formula & system & method & remark & result \\
\hline
the reaction CH3CH2CH2CH2* → CH3CH2CHCH2* + H* on Mo(110) & - & rev-vdW-DF2 & not checked against measurements & ΔE of reaction with adsorbates at infinite separation -0.54 eV \\
loss of one F atom from adsorbed SiF$_{3}$ to the Ni/Si-terminated NiSi(111) surface, leaving SiF$_{2}$* and F* & - & rev-vdW-DF2 & not checked against measurements & ΔE of reaction with adsorbates at infinite separation -0.27 eV \\
dissociation of adsorbed Mo(OH) into MoO* and H* on Si-terminated Mo$_{5}$Si$_{3}$(110) & - & r2SCAN+rVV10//rev-vdW-DF2 & this method puts whole depositions too far uphill & ΔE of reaction with adsorbates at infinite separation -0.17 eV \\
conversion of adsorbed CHCHCCH and adsorbed oxygen into adsorbed CHCHCC and adsorbed OH on Ru(10$\bar{1}$5) & - & RPBE//rev-vdW-DF2 & not checked against measurements & ΔE of reaction with adsorbates at infinite separation -0.02 eV \\
bare Cu(111) surface & reaction Ru(EtCp)(NC4H4) → Ru(EtCp)* + NC4H4* (Ru(EtCp)(NC4H4) = (ethylcyclopentadienyl)(pyrrolyl)ruthenium), surface cell area 0.88 nm² & r2SCAN+rVV10 & not checked against measurements & ΔE, separated reactants → adsorbed products -1.19 eV \\
loss of one H atom from adsorbed Ti(NH$_{2}$) to the N/Ti-terminated TiN(100) surface, leaving Ti(NH)* and H* & - & r2SCAN+rVV10//rev-vdW-DF2 & this method puts whole depositions too far uphill & ΔE of reaction with adsorbates at infinite separation 0.59 eV \\
fragmentation of surface-bound Mo(NH2)(CO)5 into surface-bound Mo(CO)5 and NH2 on the (001) face of beta-Mo2N terminated by molybdenum and nitrogen & - & optB88-vdW//rev-vdW-DF2 & this method puts whole depositions too far uphill & ΔE of reaction with adsorbates at infinite separation -1.20 eV \\
the reaction cyclo[CCCHCHCHCH]* → CCHCHCHCHC* on Rh(111) & - & rev-vdW-DF2 & not checked against measurements & ΔE of reaction with adsorbates at infinite separation -0.56 eV \\
the reaction SiCl4* → SiCl3* + Cl* on Si-terminated tetragonal MoSi2(112) & - & rev-vdW-DF2 & not checked against measurements & ΔE of reaction with adsorbates at infinite separation -1.45 eV \\
clean Si(001)-2×1, strained by +1.5% in its plane & reaction Te (adatom) + Si (top layer) → Te (top layer) + Si (adatom) (an adatom's exchange into the top layer), 2.44 nm² cell & HSE06-D3(BJ)//r2SCAN+rVV10 & not checked against measurements; a bare dimer is flat rather than buckled in some state; on this stretched face a flat dimer may be lower & Δ$_{r}$E 0.93 eV; ΔE$_{rxn}$, product at the best site found 0.54 eV \\
p(2×2) asymmetric-dimer structure of clean Si(100) & reaction B2H6 → B2H5* + H*, surface cell area 1.18 nm² & rev-vdW-DF2//r2SCAN+rVV10 & not checked against measurements; other bonds change too & ΔE, separated reactants → adsorbed products -1.55 eV \\
dissociation of adsorbed MoOBr$_{2}$ into MoOBr* and Br* on Si-terminated Mo$_{3}$Si(110) & - & r2SCAN+rVV10//rev-vdW-DF2 & this method puts whole depositions too far uphill & ΔE of reaction with adsorbates at infinite separation 0.08 eV \\
amorphous SiO$_{2}$ with 4.1 OH per 100 Å² of surface & reaction [C5H13O2Si]* + Ru(tmm)(CO)3 → [C5H13O2Si]Ru(tmm)(CO)2* + CO (Ru(tmm)(CO)3 = tricarbonyl(trimethylenemethane)ruthenium) at a full inhibitor layer of trimethoxy(propyl)silane (bound by Si(nPr)(OMe)3 + H* → SiC5H13O2* + CH4O; 2.8 per nm²), less one molecule per cell,, surface cell area 1.45 nm² & optB88-vdW//r2SCAN+rVV10 & not checked against measurements; one patch of a glass that a learned potential made; the slab has a lower form & ΔE, separated reactants → adsorbed products 0.69 eV; reaction energy including product desorption, relative to the separated reactants 0.78 eV \\
bare W(110) surface & reaction Hf(NMe2)4 → C8H23HfN4* + H* (by C-H scission; Hf(NMe2)4 = tetrakis(dimethylamido)hafnium) at a full inhibitor layer of methanethiol (bound by MeSH → CH3S* + ½ H2; 8.1 per nm²), less one molecule per cell,, surface cell area 1.48 nm² & rev-vdW-DF2//r2SCAN+rVV10 & not checked against measurements; a product has no bond to the surface, and might desorb; the reference layer relaxed to a lower form & ΔE, separated reactants → adsorbed products 0.33 eV \\
hydroxylated α-Al2O3(0001), with 15.3 bridging OH per nm² & reaction O-AlMe(OiPr)* + O3 → O-Al(OiPr)(OOOMe)* (oxidant's insertion; following O-H* + AlMe2(OiPr) → O-AlMe(OiPr)* + CH4; the grafted Al is bonded to one O and one OH of the surface), 1.37 nm² cell & HSE06-D3(BJ)//r2SCAN+rVV10 & not checked against measurements & overall reaction energy, from the separated reactants to the product -3.51 eV; ΔE$_{rxn}$ from the separated reactants to the product, at the most favourable site found -3.61 eV \\
elementary step Ir(cyclo[C(CHCH$_{3}$)CHCHCHCH])(ads) → Ir(ads) + cyclo[C(CHCH$_{3}$)CHCHCHCH](ads) on the Ir(111) surface & - & optB88-vdW//rev-vdW-DF2 & this method puts whole depositions too far uphill & ΔE of reaction with adsorbates at infinite separation 0.04 eV \\